1. single Cu atom adsorbed on the Ru(0001) surface at a biaxial tensile strain of 1.5%: r²SCAN+rVV10 distance to the nearest Ru atom (at its lowest site) 2.49 Å, height above the clean surface's outermost atom (at its lowest site) 1.88 Å, Bader charge (at its lowest site) 0.05 e, magnitude of its Hirshfeld spin moment (at its lowest site) 0.00 μB